Compound  System  Theory  Remark  Distance from Hf to its nearest bonded O neighbour [angstrom]  d_max(Hf–O) [angstrom]  Hf–O bond length to the surface [angstrom]  Vertical position with respect to the top non-H surface atom prior to adsorption [angstrom]
amorphous SiO2 surface with Si-CH3 species at an areal density of 4.1 nm⁻²  Hf atom (in C12H28HfO4; bonded to 4 O, and to O of the surface) of reacted Hf(OiPr)4 (split into C9H21HfO3 (on O) and C3H7O (on Si)), areal coverage of 0.34 per square nanometer  r2SCAN+rVV10  one small patch, and a learned potential made the glass; other products may be lower  1.93  2.54  2.00  1.0